DFT results

With HSE06, we obtain for an oxygen divacancy in monoclinic HfO2 (P2_1/c) (on the O site with 4 Hf neighbours at a mean 2.20 Å and the O site with 4 Hf neighbours at a mean 2.20 Å, net spin 0 μB at charge -2 and 1 μB at charge -3) (remark: the spin is unsure) a generalized coordinate change ΔQ, charge states -2/-3 of 1.61 amu^½ Å and a largest single-atom relaxation between charge states -2 and -3 of 0.05 Å.
With DD-PBE0 on HSE06 geometries, we obtain for substitutional Sn on the P site in zinc-blende GaP (F-43m) (charge +1, spin 1, about C3v symmetry, nucleus: P with 4 Ga at 2.35 to 2.36 Å, 7.72 Å from the atom with the most spin, mean of 6 alike) (remark: the ground state is unsure; the isotropic part lacks core polarization) an isotropic ³¹P hyperfine coupling constant of 5.72 MHz and an anisotropic part of the ³¹P hyperfine tensor, (A∥ − a_iso)/2 of 4.83 MHz.
Calculations on a Zn atom (bonded to 5 O; 3.64 Å from the defect) at an O vacancy (charge 0; the missing O was bonded to 1 Ga and 3 Zn; nearest metals Zn at 1.7 Å, Zn at 1.7 Å, Zn at 1.9 Å, Ga at 2.1 Å and Ga at 3.3 Å) in amorphous multicomponent oxide with In, Ga and Zn cations in a mole ratio of 1:3:6 with r²SCAN (remark: such values missed their lab check; a learned potential made the glass) yield a ⁶⁷Zn quadrupole coupling constant (C_Q) of -30.8 MHz and an electric-field-gradient (EFG) asymmetry η of 0.84.
Calculations on the reaction W(CO)6 → W(CO)5* + CO (neutral ligand's displacement) on hydroxylated α-Al2O3(0001), with 15.3 bridging OH per nm² (1.37 nm² cell) with HSE06-D3(BJ)//r2SCAN+rVV10 (remark: not checked against measurements; a lower path may exist) yield a surface reaction barrier from the adsorbed reactant, E_act of 1.58 eV, an apparent activation energy (TS relative to the separated reactants) of 1.01 eV, an Ea,rev (from adsorbed products) of 0.84 eV and an overall kinetic barrier for reaction and desorption (largest cumulative climb between any state and a later one) of 1.58 eV.